First-principles data

DFT-PBEsol gives a zirconium atom occupying an aluminum lattice site (ZrAl) (13-fold site) in Fe₃Al₂Si₃ (#2) (1 in every 8 substituted) a substitution energy E_sub of 1.24 eV.
DFT-PBEsol predicts that the (11-20) SrZn₂ surface (#191) (film thickness 11.1 Å) has a WF of 3.09 eV.